DFT results

- Al₆CoRu₄Fe [Amm2]: r2SCAN+rVV10 (remark: not the ground state; doubtful: it includes the strain energy of another functional's geometry) ΔE_mix vs. Cmmm Fe₅CoAl₆ and Cmmm Ru₅CoAl₆ -39.20 meV atom⁻¹